DFT results

r²SCAN+rVV10 run on Hf4N3Cl2 (space group R3m) finished: theoretical density = 10.50 g cm⁻³, cohesive energy E_c = 6.69 eV per atom, N(E_F) = 0.26 per eV per atom
r²SCAN+rVV10 run on CaGe3Te4 (space group Pm-3m) finished: CBM effective mass = 0.18 m_e